DFT results

CoPd [No. 156] by TM -> magnetic moment per atom 1.1 μB/atom [measured: CoPd (phase not stated): saturation moment per atom 1.16 μB]
Fe5Ge [No. 164], ε_biax = -0.5% in the (11-20) plane by DFT (PBEsol) -> magnetic moment per atom 1.6 μB/atom